DFT results

1. the gas-phase dissociative ionization e⁻ + FeO(OH)2 → Fe(OH)2⁺ + O + 2 e⁻: PBE0-D3(BJ)//ωB97X-D3(BJ) (remark: not checked against measurements; the double hybrid and the other functionals disagree) thermochemical reaction threshold ΔE(0 K) 11.73 eV
2. fluorine-passivated Si(100)-2×1 surface with a single F on every dimer atom, surface Si atom (bonded to 3 Si, and to Cl of the adsorbate; 1.5 Å below the adsorbate-free surface's top heavy atom) beside reacted SiHCl3 (split into Cl2FHSi (with F from the slab, with no bond to the surface) and Cl (on Si)), surface coverage 0.85 nm⁻²: r²SCAN on r²SCAN+rVV10 geometries (remark: other products may be lower) atoms-in-molecules (AIM) charge on Si in the ground state 0.71 e, q_Bader(Si) with the core hole (hole charge included) -0.51 e
3. gaseous CCl, name: chloromethylidyne radical: r²SCAN-D4//ωB97X-D3(BJ) (remark: not checked against measurements) ionisation energy (vertical) 9.27 eV, E(neutral) − E(anion) with both at the neutral equilibrium geometry 1.04 eV, vertical electron detachment energy of the anion 1.71 eV
4. interstitial Al in a-SiOₓ with stoichiometry parameter x = 1.75, +2 charge state, Fermi level at the middle of the gap, averaged over supercells using the most stable site in each: DFT (r2SCAN) (remark: not checked against measurements; the glass is a bond-switching model) E_sol vs. bulk Al 4.20 eV, insertion energy relative to an isolated Al atom 0.61 eV
5. zirconium tritelluride (ZrTe3) (P21/m, No. 11), geometry optimized at the r²SCAN level, axis convention b < a < c: HSE06 + Boltzmann transport with a constant mean free path (remark: the same calculation in r2SCAN missed its lab check; without dispersion, so weakly bound layers or chains may lie too far apart; so anisotropic that a polycrystal's value can lie far from the mean; numerically unsure, as it hardly conducts in one direction) apparent charge-carrier density from the modulus of the mean Hall constant at 295 K 0.147 ×10²² cm⁻³
6. α-cristobalite SiO2(101) surface with 2.4 OSi(CH3)3 and 2.4 OH groups per nm², surface C atom (bonded to 3 H, and to C of the adsorbate; 1.2 Å below the adsorbate-free surface's top heavy atom) beside reacted CF3COOH (turned into C3H4F3O2 (with CH3 from the slab, on Si)), surface coverage 0.61 nm⁻²: HSE06 ΔSCF on r²SCAN+rVV10 geometries (remark: its lab check passed, but had no case like this; one of several forms of this termination; other products may be lower) binding energy E_b of the carbon 1s level with respect to the vacuum level of the surface without adsorbates (calibrated to one measured line) 289.65 eV
7. Rh2Si (Pnma, No. 62), (102) face, outer planes as cut: Rh/Rh/Si/Si at depths of 0.0/0.5/0.7/0.9 Å, axes: 5.5 × 3.9 × 7.4 Å: rev-vdW-DF2 (remark: not checked against measurements) workfunction 4.95 eV
8. 2H-WS2 (P63/mmc), Zn on W's site: r²SCAN+rVV10 with HSE06 band edges (remark: a lower state may be missing) minimum stable charge q_min -2 e
9. wurtzite cadmium(II) selenide, Ti_Cd defect: r²SCAN+rVV10 (remark: the spin is unsure) unpaired-spin count for q = +2 0.0, unpaired-spin count for q = +1 1, unpaired-spin count for q = 0 2, local magnetic moment on the Ti atom in charge state +1, within its PAW sphere 0.91 μ_B, local magnetic moment on the Ti atom in charge state 0, within its PAW sphere 1.59 μ_B
10. gas-phase reaction SbCl2(OtBu) → SbCl2 + OtBu: CCSD(T)//PBE0-D3(BJ) (remark: not checked against measurements) bond dissociation enthalpy, ΔH_298 311.1 kJ/mol
11. amorphous InGaZnO4, O atom (bonded to 2 In, 1 Ga and 1 Zn; 3.23 Å from the defect) at an O vacancy holding two H (charge 0; as two H on metals; the missing O was bonded to 1 Ga and 2 Zn; nearest metals Zn at 1.5 Å, Zn at 2.7 Å, Zn at 2.8 Å, Zn at 3.5 Å and Ga at 3.5 Å): DFT (r2SCAN) (remark: such values missed their lab check; a learned potential made the glass; the structure isn't a minimum in HSE06; includes a lasting rearrangement of the glass) nuclear quadrupole coupling constant C_Q of ¹⁷O -1.59 MHz, quadrupolar asymmetry 0.77
12. aluminum-doped tetragonal Hf0.75Zr0.25O2 (space group P42/nmc) with Al on 12.5% of its cation sites and compensating vacancies on 3.12% of its O sites, no applied stress, one SQS realization with cell contents Hf21Zr7Al4O62: r²SCAN+rVV10 (remark: the tetragonal cell is distorted, and is tetragonal only on average) density (ρ) 8.682 g/cm³, effective polar phonon frequency 211 cm-1